Simulation summary

LDA gives TiSnGe4O12 (C2) (remark: doubtful: it includes the strain energy of another functional's geometry) a ΔH_mix relative to TiGe2O6 (C2/c) and SnGe2O6 (C2/c) of -0.194 meV per atom.